DFT results

We ran r²SCAN on MoMnB2 (Pmmn) and found that its ΔEf is -0.49 eV per atom.
We ran r²SCAN on Ag2W2O7 (P-1) and found that its mass per unit volume is 7.69 g/cm3, its energy relative to the most stable decomposition products is -7 meV atom⁻¹ and its E_coh is 5.51 eV per atom.
When BaLi₂SiS₄ (I4̄2m, No. 121) is calculated with r²SCAN, the mass per unit volume is 2.90 g/cm3, the energy relative to the most stable decomposition products is -9 meV atom⁻¹ and the E_coh is 4.31 eV per atom.
We ran r²SCAN+rVV10 on Tl3AsSe4 (Pnma) and found that its mass per unit volume is 7.02 g/cm3, its energy relative to the most stable decomposition products is -7 meV atom⁻¹ and its E_coh is 2.95 eV per atom.
We ran r²SCAN on IrTa₄ (I4/m, No. 87) and found that its net magnetic moment μ is 0.00 Bohr magnetons per atom.
We ran r²SCAN on a neutral O vacancy in Lu2W3O12 (Pbcn) and found that its change in total supercell magnetisation on introducing a vacancy is 0.00 μB.
We ran r²SCAN on SnPt₂Li₆ (R3̄m, No. 166) and found that its V/N is 14.7 Å^3/atom.
We ran r²SCAN+rVV10 on CdCu₂SiSeS₃ (Cm, No. 8) and found that its V/N is 19.6 Å^3/atom.
When Ni₇Bi₁₆SrO₄₈ (C2/m, No. 12) is calculated with r²SCAN+U, the V/N is 12.9 Å^3/atom.
When In₆Ni₄Y(213̄0) surface (P6̄m2, No. 187) (no spin) is calculated with r²SCAN, the surface formation energy is 1.05 J m⁻².
We ran r²SCAN+rVV10 on trigonal Ti₅Na₄O₁₂(112̄2) surface and found that its surface formation energy is 1.11 J m⁻².
When the point defect Sᵢ in pyrochlore-type Sc₂Si₂O₇ is calculated with the study of a defect (r²SCAN, against HSE06's band edges), the formation energy of the defect with the Fermi level at mid-gap, under growth conditions that favour it is 7.99 eV and the interstitial E_f at EF = Eg/2 (elemental chemical potential) is 7.99 eV.